Simulation summary

crystal & symmetry & case & method & mean outward shift of the defect site's first shell of neighbours [Å] & largest shift of a host atom [Å] \\
\hline
ordered Ga0.4Al0.6Sb & No. 119 & neutral vacancy on the Sb sublattice (next to 4 Ga), calculated in a cell of 30 atoms & r²SCAN & -0.250 & 1.148 \\
YHBr2 & No. 160 & neutral vacancy on the H sublattice, calculated in a cell of 28 atoms & r2SCAN+D3(BJ) & 0.044 & 0.050 \\
MnCoB2 & No. 26 & neutral Mn on the Co site, calculated in a cell of 32 atoms & r²SCAN & 0.033 & 0.065 \\
calcium hafnate & No. 74 & neutral vacancy on the O sublattice (3-fold site), calculated in a cell of 30 atoms & r²SCAN & 0.014 & 0.035 \\
Ba2ScTiO6 & No. 225 & neutral vacancy on the O sublattice, calculated in a cell of 30 atoms & r²SCAN & 0.172 & 0.223 \\
Sc2HfPt9 & P4/mmm & neutral Pt vacancy (site 4 of 4), 24-atom cell & r²SCAN & -0.027 & 0.080 \\
SmBi2O4Br & No. 123 & neutral vacancy on the Sm sublattice, calculated in a cell of 32 atoms & PBEsol & 0.168 & 0.175 \\
CdZn2S3 & No. 8 & neutral vacancy on the S sublattice (site 6 of 6), calculated in a cell of 36 atoms & r²SCAN & -0.299 & 0.558 \\
TiTaNbRu3 & No. 99 & neutral Nb on the Ta site, calculated in a cell of 24 atoms & r²SCAN & 0.009 & 0.012 \\
GaAlSeS & No. 164 & neutral Ga on the Al site, calculated in a cell of 32 atoms & r2SCAN+D3(BJ) & 0.004 & 0.077 \\
Ti2NbPd & No. 123 & neutral vacancy on the Nb sublattice, calculated in a cell of 32 atoms & r²SCAN & -0.109 & 0.109 \\
Ga2Al2AsSb3 & Cm & neutral As-on-Sb antisite (site 5 of 6), 48-atom cell & r²SCAN & -0.141 & 0.167 \\